At the binary-encounter-Bethe (BEB) theory on Hartree-Fock orbitals with an ωB97M-V threshold level, gaseous SrBr2 (name: strontium dibromide) (remark: not checked against measurements) shows a total electron-impact ionization cross section at 70 eV of 12.6 Å², a total electron-impact ionization cross section at 100 eV of 11.4 Å², a total electron-impact ionization cross section at 200 eV of 8.20 Å², a total electron-impact ionization cross section at 500 eV of 4.45 Å² and a total electron-impact ionization cross section at 1000 eV of 2.61 Å².

At the binary-encounter-Bethe (BEB) theory on Hartree-Fock orbitals with an ωB97M-V threshold level, gaseous AuBr (name: gold monobromide) (remark: not checked against measurements; its ionization threshold is unsure; Hartree-Fock's electronic state may differ from DFT's) shows a total electron-impact ionization cross section at 70 eV of 10.3 Å², a total electron-impact ionization cross section at 100 eV of 9.84 Å², a total electron-impact ionization cross section at 200 eV of 7.76 Å², a total electron-impact ionization cross section at 500 eV of 4.57 Å² and a total electron-impact ionization cross section at 1000 eV of 2.78 Å².

At the binary-encounter-Bethe (BEB) theory on Hartree-Fock orbitals with an ωB97M-V threshold level, gaseous TaOCl2 (name: dichlorooxotantalum) (remark: not checked against measurements; Hartree-Fock's electronic state may differ from DFT's) shows a total electron-impact ionization cross section at 70 eV of 10.9 Å², a total electron-impact ionization cross section at 100 eV of 10.7 Å², a total electron-impact ionization cross section at 200 eV of 8.65 Å², a total electron-impact ionization cross section at 500 eV of 5.14 Å² and a total electron-impact ionization cross section at 1000 eV of 3.13 Å².

According to binary-encounter-Bethe (BEB) theory on Hartree-Fock orbitals with an ωB97M-V threshold, gaseous InMe2(O2CH) (name: (formato)dimethylindium) (remark: not checked against measurements) has a total electron-impact ionization cross section at 70 eV of 13.7 Å², a total electron-impact ionization cross section at 100 eV of 13.8 Å², a total electron-impact ionization cross section at 200 eV of 11.5 Å², a total electron-impact ionization cross section at 500 eV of 7.13 Å² and a total electron-impact ionization cross section at 1000 eV of 4.43 Å².